Simulation summary

* 3C-SiC, point defect Ir_{Si}, net spin 0 μB at charge +1 and 1 μB at charge 0: r2SCAN + one-dimensional multiphonon theory with HSE06 coupling (remark: other routes probably dominate; such values missed their lab check badly, and real capture can be far faster) direct NMP hole capture cross section, 300 K, charge state 0 1.2e-22 cm²
* InGaZnO4 (P2/m), Sn on Ga's site next to a vacancy of Ga, with its cations ordered, net spin 1 μB at charge -1 and 0 μB at charge -2: r2SCAN + one-dimensional multiphonon theory with HSE06 coupling (remark: one charge is never the lowest (negative U); such values missed their lab check badly, and real capture can be far faster) electron capture cross-section σ_n at 300 K via direct multiphonon emission, defect charge q = -1 before capture 4.3e-20 cm²
* monoclinic HfO2, C_{O}–Sn_{Hf}, on the O site with 3 Hf neighbours at a mean 2.08 Å, net spin 0 μB at charge +2 and 1 μB at charge +1, in a metastable form at charge +2: HISS + one-dimensional multiphonon theory with HSE06 coupling (remark: a lower electronic state was found; one charge is never the lowest (negative U); other routes probably dominate; such values missed their lab check badly, and real capture can be far faster) electron capture cross-section σ_n at 300 K via direct multiphonon emission, defect charge q = +2 before capture 7e-24 cm²
* m-ZrO2, point defect Se_{O}, on the O site with 3 Zr neighbours at a mean 2.09 Å, net spin 0 μB at charge +2 and 1 μB at charge +1, in a metastable form at charge +2: HISS + one-dimensional multiphonon theory with HSE06 coupling (remark: it has rearranged away from the named sites; one charge is never the lowest (negative U); the host also self-traps holes; depends on where the coupling is taken; such values missed their lab check badly, and real capture can be far faster) direct NMP hole capture cross section, 300 K, charge state +1 1.3e-19 cm²
* sinoite (Si2N2O), point defect Sc_{Si}, net spin 2 μB at charge +1 and 1 μB at charge 0: DD-r2SCAN + one-dimensional multiphonon theory with HSE06 coupling (remark: near or past the s-wave limit, so it only shows fast capture; such values missed their lab check badly, and real capture can be far faster) direct NMP hole capture cross section, 300 K, charge state 0 8.7e-14 cm²
* wurtzite GaN, B_{Ga}–Vac_{N}, net spin 0 μB at charge +3 and 1 μB at charge +2: DD-r2SCAN + one-dimensional multiphonon theory with HSE06 coupling (remark: one charge is never the lowest (negative U); the repulsion is overstated; such values missed their lab check badly, and real capture can be far faster) direct NMP hole capture cross section, 300 K, charge state +2 6.3e-20 cm²